r²SCAN predicts that CsBrF6 [R-3m] (+1.5% uniaxial strain along [0001]) has a conduction-band effective mass of 1.91 mₑ.

optPBE-vdW gives Hf₃Te₂Se [R32] a bulk modulus B0 of 105 GPa.